| Compound | System | Theory | Remark | Bader charge of C (ground state) [e] | Bader charge of C (with the core hole, counting its charge) [e] | Adsorbate's gain of Bader electrons with the core hole (which overstates the charge transfer) | Range of the initial-state C 1s shifts over the like atoms (highest less lowest) [eV] |
|---|---|---|---|---|---|---|---|
| surface-hydroxylated m-HfO2(001) (7.6 OH_br/nm²) | C atom (in C8H24N4Ta; bonded to 3 H and N; one of 8 alike) of the adsorbed product of the step O-H* + Ta(NMe2)5 → O-Ta(NMe2)4* + HNMe2, surface coverage 0.95 nm⁻² | r²SCAN on r²SCAN+rVV10 geometries | the product may have lower forms | 0.41 | -0.74 | 0.22 | 0.35 |